the reaction Ru(C2H5)Cp(CO)2* → Ru(C2H5)Cp(CO)* + CO* on Ru(10-15) was studied in optB88-vdW//rev-vdW-DF2 (remark: the same calculation in rev-vdW-DF2 missed its lab check), where its activation barrier from the adsorbed reactant equals 0.20 eV and its energy of the transition state relative to the gas-phase reactant equals -3.13 eV.